Simulation summary

Compound & Case & Theory & d(Cu–C_ligand) [angstrom] \\
\hline
[Cu(CN)3]²⁻ dissolved in water & trigonal planar, singlet, ligand bound by 3 C; ligand, in any protonation state: cyanide & B3LYP-D4/C-PCM with no outer waters & 1.971 \\